Within TM, Zr6Sn2Ge (P-62m) is found to have a formation energy of -0.74 eV per atom. A substitutional O impurity at the F site (O_F) (site 4 of 6) in InCrBF₆ (P1) (16.7% O doping) was studied in OFR2, where its net spin moment of the cell equals 3 μB and its largest spin moment on one atom equals 2.982 μB. A neutral vacant Ca site (Va_Ca) in Ca₂Ni₄InSb₃ (P4̄m2) (calculated in a cell of 30 atoms) was studied in LDA, where its density of states within about 0.4 eV of the Fermi level equals 0.602 states/eV per atom. The (010) facet of LaAsP (P2₁/c) (13.4 Å thin film) was studied in PBEsol (remark: doubtful), where its work function equals 3.46 eV. A neutral vacant Mg site (Va_Mg) in RbNaMg₂Bi₂ (P4mm) (calculated in a cell of 24 atoms) was studied in HSE06, where its calculated widest gap near the Fermi level equals 0.382 eV and its calculated gap between filled and empty levels equals 0.000 eV. Within r²SCAN, a 2D form of TiNiSnS₃ (P2₁/m) (1 ML) is found to have a work function of 4.05 eV. Within PBEsol, neutral interstitial Hf (Hfᵢ) in Hf₂Ta₂C₃ (R3m) (relative to the pure elements, supercell of 28 atoms) is found to have a formation energy of 8.22 eV. The (001) surface of Pt2Pd8Sn (C2/m) (5.9 Å film) was studied in MACE-MPA-0 (machine-learned potential), where its surface energy equals 1.76 J/m². Li2CdSiTe2Se2 (C2) was studied in LDA, where its volume equals 25.6 Å³ per atom. A neutral Ca-on-Pd antisite (5-fold site) in Ca2Pd3AgSb4 (P-4m2) (30-atom cell) was studied in r²SCAN, where its mean outward shift of the defect site's first shell of neighbours equals 0.300 Å and its largest shift of a host atom equals 0.483 Å. The (110) surface of MgTaRu2 (Fm-3m) (6.6 Å film) was studied in LDA (remark: doubtful: it includes the strain energy of another functional's geometry), where its surface energy equals 2.57 J/m². A substitutional Zn impurity at the Hf site (Zn_Hf) in HfS₃ (P2₁/m) (1 of 12 replaced) was studied in r2SCAN+D3(BJ), where its lattice constant a equals 5.112 Å, its lattice constant b equals 3.599 Å, its lattice constant c equals 9.022 Å, its mean distance from the doped site to its 8 nearest neighbours equals 2.751 Å and its change in volume per atom equals 0.711 %.